compound	space group	theory	remark	hole mass (harmonic mean over directions) [m_e]
elpasolite K2NaAlF6	-	DFT (r2SCAN)	doubtful	3.601
Sr3Sc2O5Te	P4/mmm, #123	DFT (LDA)	doubtful	0.637